Calculated properties

crystal, system, method, remark, relative energy (polar Pca2_1 film = 0) [meV per formula unit]
Sr-substituted m-phase Hf0.5Zr0.5O2 (P21/c) with a Sr cation fraction of 3.12% and a compensating O-vacancy fraction of 1.56%, "epitaxially strained to the (001) plane of the polar phase at +2% biaxial strain, in its own lowest-energy orientation, single Zr16Hf15SrO63 SQS", HSE06 on r2SCAN+rVV10 geometries, not checked against measurements, -81.6
"ZrO2 in the tetragonal P42/nmc structure with Ga replacing 12.5% of the cations, charge-balanced by vacancies on 3.12% of the O sites", "epitaxially strained to the (111) plane of the polar phase at 0% biaxial strain, in its own lowest-energy orientation, single Zr28Ga4O62 SQS", LDA, "the same calculation in r2SCAN+rVV10 missed its lab check; the polar phase is strongly distorted; the tetragonal cell is distorted, and is tetragonal only on average", -41.0
Y-substituted m-phase ZrO2 (P21/c) with an Y cation fraction of 12.5% and a compensating O-vacancy fraction of 3.12%, "epitaxially strained to the (001) plane of the polar phase at 0% biaxial strain, in its own lowest-energy orientation, single Zr28Y4O62 SQS", r2SCAN, not checked against measurements; a more distorted form of the stress-free polar phase is lower, -34.9
monoclinic (P21/c) ZrO2 with Ti on 12.5% of the cation sites, "clamped to the polar phase's (111) plane at +2% biaxial strain, in its own lowest orientation, one quasi-random Zr28Ti4O64 cell", LDA, not checked against measurements; the polar phase is strongly distorted, -16.9
Mg-substituted m-phase Hf0.5Zr0.5O2 (P21/c) with a Mg cation fraction of 6.25% and a compensating O-vacancy fraction of 3.12%, "epitaxially strained to the (001) plane of the polar phase at 0% biaxial strain, in its own lowest-energy orientation, single Hf15Zr15Mg2O62 SQS", PBEsol, not checked against measurements, -47.9
tetragonal (P42/nmc) Hf0.5Zr0.5O2 with Sc on 12.5% of the cation sites and compensating vacancies on 3.12% of the O sites, "clamped to the polar phase's (111) plane at -2% biaxial strain, in its own lowest orientation, one quasi-random Hf14Zr14Sc4O62 cell", r2SCAN, the same calculation in r2SCAN+rVV10 missed its lab check; the polar phase is strongly distorted; the tetragonal cell has distorted in this method, -4.5
"La-substituted Pbca HfO2 (antipolar orthorhombic), La/(all cations) = 12.5%, compensating O vacancy site fraction = 3.12%", "epitaxially strained to the (111) plane of the polar phase at 0% biaxial strain, in its own lowest-energy orientation, single Hf28La4O62 SQS", r2SCAN, not checked against measurements, -0.7
non-polar orthorhombic (Pbcn) HfO2 with Y on 6.25% of the cation sites and compensating vacancies on 1.56% of the O sites, "clamped to the polar phase's (001) plane at -2% biaxial strain, in its own lowest orientation, one quasi-random Hf30Y2O63 cell", r2SCAN+rVV10, not checked against measurements, 55.7